| Crystal | Space group | System | Method | Transition level below conduction band (+1/0) [eV] |
|---|---|---|---|---|
| 3C-carborundum | F-43m, #216 | interstitial sodium atom | r2SCAN with HSE06 band edges | 0.04 |